Calculations on the (001) face of Ge1 Sc3 Te2 (space group Fddd) (d_slab = 6.0 Å) with r²SCAN yield a density of states within about 0.2 eV of the Fermi level of 0.544 states/eV per atom.

With AM05, we obtain for CaMg5Ag2 intermetallic (space group Immm) a density of states within about 0.2 eV of the Fermi level of 0.485 states/eV per atom.

Calculations on the (10-10) face of PtNi5 intermetallic (space group P-3m1) (d_slab = 4.4 Å) with PBEsol yield a density of states within about 0.2 eV of the Fermi level of 1.843 states/eV per atom, a spin polarisation near the Fermi level of -74.35 % and a largest spin moment on one atom of 0.814 μB.

Calculations on the (11-20) face of tantalum nitride Ta2N (space group P-31m) (d_slab = 5.3 Å) with r2SCAN+SOC yield a density of states within about 0.2 eV of the Fermi level of 0.847 states/eV per atom.

With r²SCAN, we obtain for the (001) face of LaZnAl intermetallic (space group Pnma) (d_slab = 11.2 Å) a density of states within about 0.2 eV of the Fermi level of 0.593 states/eV per atom.

Calculations on the (010) face of C1 S5 Y5 (space group C2/m) (d_slab = 8.1 Å) with r2SCAN+SOC yield a density of states within about 0.2 eV of the Fermi level of 0.325 states/eV per atom.

Calculations on the (101) surface of TiVZn4 (space group P4/mmm) (10.6 Å film) with HSE06 yield a density of states within about 0.2 eV of the Fermi level of 0.468 states/eV per atom.

With r²SCAN, we obtain for the (010) face of Pt5Pd4 intermetallic (space group Immm) (d_slab = 12.4 Å) a density of states within about 0.2 eV of the Fermi level of 1.951 states/eV per atom.

With LDA, we obtain for the (10-10) face of magnesium indium phosphide MgIn2P2 (space group P63/mmc) (d_slab = 6.8 Å) a density of states within about 0.2 eV of the Fermi level of 0.823 states/eV per atom.

With PBEsol, we obtain for the (110) surface of V5Ir4Pt (space group P4/mmm) (7.7 Å film) a density of states within about 0.2 eV of the Fermi level of 1.287 states/eV per atom.

Calculations on the (0001) surface of ZrTi6Ge4 (space group R-3m) (21.1 Å film) with WC yield a density of states within about 0.2 eV of the Fermi level of 1.087 states/eV per atom.

Calculations on Mg3Ga (space group Pm-3m) with r2SCAN-L yield a density of states within about 0.2 eV of the Fermi level of 0.385 states/eV per atom and a mean Fermi velocity of 9.857 10⁵ m/s.

Calculations on the (100) face of SrPd2GaSn intermetallic (space group P4/nmm) (d_slab = 6.9 Å) with PBEsol yield a density of states within about 0.2 eV of the Fermi level of 0.633 states/eV per atom.

Calculations on the (10-11) face of Ca4Pd2Au intermetallic (space group R-3m) (d_slab = 12.7 Å) with vdW-DF3-opt1 yield a density of states within about 0.2 eV of the Fermi level of 0.527 states/eV per atom.

With PBEsol, we obtain for the (101) face of Sc3Ru2Au intermetallic (space group P4/mmm) (d_slab = 12.3 Å) a density of states within about 0.2 eV of the Fermi level of 0.535 states/eV per atom.

Calculations on the (100) face of CoCuAl intermetallic (space group P21/m) (d_slab = 7.7 Å) with HSE06 yield a density of states within about 0.2 eV of the Fermi level of 0.292 states/eV per atom, a spin polarisation near the Fermi level of -4.00 % and a largest spin moment on one atom of 1.934 μB.

Calculations on the (10-10) surface of ZrCoZn (space group P-62m) (11.7 Å film) with rVV10 yield a density of states within about 0.2 eV of the Fermi level of 0.818 states/eV per atom.

With LDA, we obtain for the (100) face of V4Al3 intermetallic (space group I4/mmm) (d_slab = 7.8 Å) a density of states within about 0.2 eV of the Fermi level of 0.933 states/eV per atom.

Calculations on CaYRhGa intermetallic (space group Amm2) with PBEsol yield a density of states within about 0.2 eV of the Fermi level of 0.677 states/eV per atom, a mean Fermi velocity of 3.597 10⁵ m/s, a shear modulus (Hill average) of 22.86 GPa, a Young's modulus (Hill average) of 61.31 GPa, a Poisson's ratio (Hill average) of 0.341 and a longitudinal speed of sound in a polycrystal of 4.125 km/s.

With LDA, we obtain for the (001) face of titanium vanadium carbide Ti3VC3 (space group Cmcm) (d_slab = 4.3 Å) a density of states within about 0.2 eV of the Fermi level of 0.416 states/eV per atom.

With HSE06, we obtain for the (110) surface of PtAgCu2 (space group P4/mmm) (7.9 Å film) (remark: doubtful) a density of states within about 0.2 eV of the Fermi level of 0.310 states/eV per atom.

With PBEsol, we obtain for a (100)-oriented film of TiWCu intermetallic (thickness ≈ 8 Å, indices referred to the ordered cell) a density of states within about 0.2 eV of the Fermi level of 0.960 states/eV per atom.

With HISS, we obtain for a (001)-oriented film of Au4Cu2Zn3 intermetallic (thickness ≈ 12 Å, indices referred to the ordered cell, Cd substituted for the outermost Au) a density of states within about 0.2 eV of the Fermi level of 0.249 states/eV per atom.

With HSE06, we obtain for the (0001) face of Pd3In intermetallic (space group P63/mmc) (d_slab = 11.3 Å) (remark: doubtful) a density of states within about 0.2 eV of the Fermi level of 0.286 states/eV per atom.

Calculations on AgInSn2 (space group P4/mmm) with optB88-vdW yield a density of states within about 0.2 eV of the Fermi level of 0.399 states/eV per atom and a mean Fermi velocity of 9.507 10⁵ m/s.

Calculations on P1 Pd6 Sb2 (space group P-62m) with HSEsol yield a density of states within about 0.2 eV of the Fermi level of 0.439 states/eV per atom.

With PBEsol, we obtain for the (11-20) face of barium iridium gallium oxide BaIrGaO6 (space group P312) (d_slab = 7.8 Å) a density of states within about 0.2 eV of the Fermi level of 0.503 states/eV per atom.

With PBEsol, we obtain for the (11-20) face of CoCuSn2 intermetallic (space group P-6m2) (d_slab = 8.0 Å) a density of states within about 0.2 eV of the Fermi level of 0.848 states/eV per atom, a spin polarisation near the Fermi level of -16.12 % and a largest spin moment on one atom of 1.003 μB.

Calculations on the (110) face of gold indium antimonide Au3InSb2 (space group I4/mmm) (d_slab = 8.4 Å) with LDA (remark: doubtful) yield a density of states within about 0.2 eV of the Fermi level of 0.415 states/eV per atom.

Calculations on the (001) face of Nb4Au intermetallic (space group C2/m) (d_slab = 21.7 Å) with HSEsol yield a density of states within about 0.2 eV of the Fermi level of 0.689 states/eV per atom.

Calculations on Ag4Al5 intermetallic (space group I4/mmm) with r²SCAN yield a density of states within about 0.2 eV of the Fermi level of 0.331 states/eV per atom.

Calculations on Y3RhNi intermetallic (space group P21/m) with LDA yield a density of states within about 0.2 eV of the Fermi level of 0.813 states/eV per atom.